Simulation summary

Crystal	Symmetry	Method	Crystallographic density D$_x$ [g/cm3]	Average nearest-neighbor distance [angstrom]	Unit-cell edge length a [angstrom]	c-axis length [angstrom]	Mean distance d$_{avg}$ of the 8 nearest atoms from the In site [angstrom]
LaCu$_2$In$_3$	P6/mmm	GGA-PBEsol	8.121	2.813	5.848	4.215	2.812